- WNi3 (space group P63/mmc), (10-10)-oriented surface, 8.7 Å film: vdW-DF-cx D(E) averaged from about 0.2 eV below to about 0.2 eV above E_F 0.770 states/eV per atom
- CsRb4F5 (space group C2/m), (010) surface, 6.0 Å film: MACE-MPA-0 (machine-learned potential) surface energy γ 0.38 J/m2
- Ta3MoS6Se2 (space group Imm2), Sb incorporated on the S sublattice (site 2 of 3), 1 in 12: r2SCAN+D3(BJ) D(E) averaged from about 0.4 eV below to about 0.4 eV above E_F 0.507 states/eV per atom
- Ni4AgAl5 (space group P4/mmm): HSE03 D(E) averaged from about 0.2 eV below to about 0.2 eV above E_F 0.292 states/eV per atom
- Pt5Cu (space group Cmmm), (010) surface, 11.6 Å film: PBEsol surface energy γ 2.13 J/m2
- NaGdSe2 (space group R-3m), (11-20)-oriented surface, 6.2 Å film: HSEsol CBM depth below vacuum 2.94 eV
- Fe3Co2 (space group I4/mmm): EAM (force field) (remark: without LO-TO splitting) ω_max(Γ) 283 cm^-1
- Mg4Nb4FeRu3Ni4 (space group P-43m): PBEsol D(E) averaged from about 0.4 eV below to about 0.4 eV above E_F 0.773 states/eV per atom, energy relative to the composition-weighted average of MgNbRuNi and MgNbFeNi in their F-43m forms 2.125 meV/atom
- Pb4CdS3Se2 (space group R3m), (11-20)-oriented surface, 6.2 Å film: HSE06 (remark: doubtful: the cell's symmetry or starting geometry may have kept it from a lower structure) surface energy γ 0.41 J/m2
- Hg2Zn3Se4Te (space group R3m), (010)-oriented surface, 8.4 Å film: HSE06 VBM depth below vacuum 5.95 eV
- AgF2H (space group R-3m): revTPSS theoretical lowest direct bandgap 1.643 eV
- Ti7As2S2 (space group Imm2), neutral Ti vacancy (3-fold site), 33-atom cell, from the pure elements: HSE06 (remark: doubtful: it includes the strain energy of another functional's geometry) ΔE_f 2.75 eV
- Ti6Sn2O (space group P-3m1): SOGGA D(E) averaged from about 0.2 eV below to about 0.2 eV above E_F 0.989 states/eV per atom
- Sr2MgRh4Ge3 (space group C222), Bi incorporated on the Ge sublattice (4-fold site), 1 in 9: r2SCAN D(E) averaged from about 0.4 eV below to about 0.4 eV above E_F 0.420 states/eV per atom
- CaMg5Se6 (space group C2/m): PET-MAD-S 1.6 (machine-learned potential) VRH shear modulus G 41.72 GPa, modulus of elasticity (Hill average) 102.4 GPa, ν_VRH 0.227, longitudinal sound speed in the polycrystalline material 5.369 km s⁻¹, transverse acoustic velocity v_T in polycrystalline form 3.190 km s⁻¹, Debye temperature from elastic wave velocities 378.5 K
- NbMo3Ir6Co6 (space group Imm2): PBEsol formation enthalpy -0.26 eV/atom
- AuCu3Al2 (space group I41/amd): BLYP D(E) averaged from about 0.4 eV below to about 0.4 eV above E_F 0.224 states/eV per atom
- TiTa2Nb3C3 (space group R3): HSE06 D(E) averaged from about 0.4 eV below to about 0.4 eV above E_F 0.392 states/eV per atom
- Hf2SnGeO8 (space group P2/m), neutral H at an interstitial site, 24-atom cell, from the pure elements: HSE06 (remark: doubtful: it includes the strain energy of another functional's geometry) ΔE_f 1.38 eV
- Pd9Cu2Bi (space group P4/mmm), neutral Pd vacancy (site 2 of 4), 24-atom cell: r2SCAN D(E) averaged from about 0.4 eV below to about 0.4 eV above E_F 0.750 states/eV per atom
- RbFeGaF6 (space group P312): BLYP theoretical maximum bandgap in the neighbourhood of the Fermi energy 1.960 eV, theoretical E_LUMO − E_HOMO 0.157 eV
- LaGa6 (space group P4/nbm), Ge substituting for Ga (5-fold site), 1 in 24: PBEsol D(E) averaged from about 0.4 eV below to about 0.4 eV above E_F 0.233 states/eV per atom
- CuSbTe (space group Pnma): PBEsol formation enthalpy 0.00 eV/atom
- Mn2FePtNi4 (space group P-1): r2SCAN (remark: doubtful: it relaxed to a cell whose proportions differ from the given one's by over 8%) cell volume per atom 12.3 Å³/atom
- FeCoNi4S8 (space group I-4m2), neutral Co self-interstitial, 28-atom cell: HSE06 D(E) averaged from about 0.4 eV below to about 0.4 eV above E_F 0.327 states/eV per atom
- Li2CdSiTe2Se2 (space group C2): HSE06 theoretical band gap 2.38 eV
- Rh4AlGa3Ge2 (space group Cm): PBEsol theoretical band gap 0.00 eV
- RbCrCl3 (space group C2/c), (100)-oriented surface, 12.0 Å film: vdW-DF2 (remark: not the ground state) magnetic moment per atom 0.80 μ_B/atom
- TiSn3SSe7 (space group P3m1), N incorporated on the Se sublattice (site 4 of 7), 1 in 28: r2SCAN+rVV10 net spin magnetization integrated over the cell 1 μB, largest atomic spin magnetic moment 0.752 μB
- TaVO5 (space group Pnma), Cd incorporated on the vanadium sublattice, 1 in 4: BLYP net spin magnetization integrated over the cell 3 μB, largest atomic spin magnetic moment 1.033 μB
- Ta7Mo (space group I4/mmm): r2SCAN D(E) averaged from about 0.2 eV below to about 0.2 eV above E_F 1.148 states/eV per atom
- Y6As5S (space group C2/m), La incorporated on the Y sublattice (site 2 of 2), 1 in 18: SevenNet-0 (machine-learned potential) substitution energy -0.02 eV